We ran DFT-PBE on AlCo2CuO4 (space group No. 12) (-2% isotropic strain within the (001) plane) and found that its longest distance from Al to its first shell of neighbours is 1.843 Å and its strain normal to the (001) plane is 1.999 %.
We ran DFT-PBE on alumotantite (aluminum tantalate) (-3% isotropic strain within the (100) plane) and found that its longest distance from Al to its first shell of neighbours is 1.907 Å and its strain normal to the (100) plane is 2.781 %.
When Al4W (space group No. 8) (+1% [001] uniaxial strain) is calculated with DFT-r2SCAN, the longest distance from Al to its first shell of neighbours is 3.343 Å.
We ran DFT-PBEsol on AlGa4P4As (space group No. 44) (-1.6% isotropic strain within the (001) plane) and found that its longest distance from Al to its first shell of neighbours is 2.417 Å and its strain normal to the (001) plane is 1.456 %.
When Al8Cu4AgIr3 (space group No. 8) (+1% isotropic strain within the (100) plane) is calculated with DFT-PBE, the longest distance from Al to its first shell of neighbours is 3.152 Å and the strain normal to the (100) plane is -0.739 %.
We ran DFT-PBEsol on gamma-alane (-3% isotropic strain within the (010) plane) and found that its longest distance from Al to its first shell of neighbours is 1.782 Å and its strain normal to the (010) plane is 1.620 %.
When In2Ga3Al3N8 (space group Pm) (-2% biaxial strain in the (001) plane) is calculated with DFT-r2SCAN, the longest distance from Al to its first shell of neighbours is 1.916 Å and the strain normal to the (001) plane is 1.047 %.
We ran DFT-PBE on LaCoAl2 (space group Cmmm) (+3% biaxial strain in the (001) plane) and found that its longest distance from Al to its first shell of neighbours is 2.696 Å and its strain normal to the (001) plane is -4.776 %.
We ran DFT-r2SCAN on GaAlAsBi (space group No. 24) (+1% isotropic strain within the (001) plane) and found that its longest distance from Al to its first shell of neighbours is 2.737 Å and its strain normal to the (001) plane is -0.951 %.
When Al5Ni (space group No. 12) (-3% [100] uniaxial strain) is calculated with DFT-PBE, the longest distance from Al to its first shell of neighbours is 2.930 Å and the mean transverse strain is 1.235 %.
When AlGa5P5As (space group No. 8) (+0.5% isotropic strain within the (001) plane) is calculated with DFT (LDA), the longest distance from Al to its first shell of neighbours is 2.495 Å and the strain normal to the (001) plane is -0.357 %.
We ran DFT-PBE on Y2Zr3Al3 (space group Amm2) (+2% biaxial strain in the (010) plane) and found that its longest distance from Al to its first shell of neighbours is 3.440 Å and its strain normal to the (010) plane is -2.357 %.
We ran DFT-PBEsol on Al2NiTi (space group No. 26) (+1% isotropic strain within the (100) plane) and found that its longest distance from Al to its first shell of neighbours is 2.964 Å and its strain normal to the (100) plane is -0.738 %.
We ran DFT-PBE on AlInSc6N8 (space group No. 47) (+1.5% [100] uniaxial strain) and found that its longest distance from Al to its first shell of neighbours is 2.201 Å and its mean transverse strain is -0.303 %.
When Zn2Al3 (space group C2/m) (+2% biaxial strain in the (100) plane) is calculated with DFT-PBEsol, the longest distance from Al to its first shell of neighbours is 2.888 Å and the strain normal to the (100) plane is -2.314 %.
When AlNbO4 (aluminum niobate) (space group No. 30) (-2.25% isotropic strain within the (100) plane) is calculated with DFT-PBEsol, the longest distance from Al to its first shell of neighbours is 1.969 Å and the strain normal to the (100) plane is 1.516 %.
We ran DFT-PBE on AlGa3P3As (space group No. 8) (+2.4% isotropic strain within the (001) plane) and found that its longest distance from Al to its first shell of neighbours is 2.482 Å and its strain normal to the (001) plane is -2.122 %.
When AlGaIn2N4 (space group No. 6) (-1% [010] uniaxial strain) is calculated with DFT-r2SCAN, the longest distance from Al to its first shell of neighbours is 1.974 Å and the mean transverse strain is 0.266 %.
When AlB2N3 (space group No. 8) (under an applied pressure of 3 GPa) is calculated with rev-vdW-DF2, the longest distance from Al to its first shell of neighbours is 1.953 Å and the change in volume is -1.857 %.
When Al4GaP5 (space group No. 8) (+2% isotropic strain within the (001) plane) is calculated with DFT-PBEsol, the longest distance from Al to its first shell of neighbours is 2.397 Å and the strain normal to the (001) plane is -1.638 %.
We ran DFT-PBEsol on Al2TaTi (space group No. 38) (-1% isotropic strain within the (010) plane) and found that its longest distance from Al to its first shell of neighbours is 2.868 Å and its strain normal to the (010) plane is 0.561 %.
We ran DFT-PBE on Cu3Al5 (space group Pm) (+2% uniaxial strain along [100]) and found that its longest distance from Al to its first shell of neighbours is 2.932 Å and its mean transverse strain is -0.610 %.
We ran DFT-PBEsol on Al3Ga3N4P2 (space group No. 8) (-2.4% isotropic strain within the (001) plane) and found that its longest distance from Al to its first shell of neighbours is 1.972 Å and its strain normal to the (001) plane is 2.048 %.
We ran rev-vdW-DF2 on AlB3N4 (space group No. 6) (+1% [100] uniaxial strain) and found that its longest distance from Al to its first shell of neighbours is 1.965 Å and its mean transverse strain is -0.137 %.
We ran DFT-r2SCAN on Al2GaYN4 (space group No. 12) (+1% [100] uniaxial strain) and found that its longest distance from Al to its first shell of neighbours is 2.225 Å and its mean transverse strain is -0.207 %.
We ran DFT-r2SCAN on Al7Cu (space group No. 12) (-1.2% isotropic strain within the (001) plane) and found that its longest distance from Al to its first shell of neighbours is 2.835 Å and its strain normal to the (001) plane is 0.894 %.
We ran DFT-PBE on AlIn5N4P2 (space group No. 8) (+1.2% [100] uniaxial strain) and found that its longest distance from Al to its first shell of neighbours is 2.041 Å and its mean transverse strain is -0.351 %.
We ran DFT-r2SCAN on Al4PAs3 (space group No. 25) (+0.75% isotropic strain within the (001) plane) and found that its longest distance from Al to its first shell of neighbours is 2.470 Å and its strain normal to the (001) plane is -0.726 %.
When In3AlSb4 (space group Pm) (-2% uniaxial strain along [100]) is calculated with DFT-PBE, the longest distance from Al to its first shell of neighbours is 2.756 Å and the mean transverse strain is 0.557 %.
We ran DFT-PBE on β-Al2Ca3N4 (+2% [001] uniaxial strain) and found that its longest distance from Al to its first shell of neighbours is 1.975 Å and its mean transverse strain is -0.486 %.
When AlIn2AsSb2 (space group No. 44) (+1.2% isotropic strain within the (100) plane) is calculated with DFT-r2SCAN, the longest distance from Al to its first shell of neighbours is 2.688 Å and the strain normal to the (100) plane is -0.732 %.
When AlCo2Ir (space group No. 71) (-0.5% [100] uniaxial strain) is calculated with DFT-PBEsol, the longest distance from Al to its first shell of neighbours is 2.489 Å and the mean transverse strain is 0.172 %.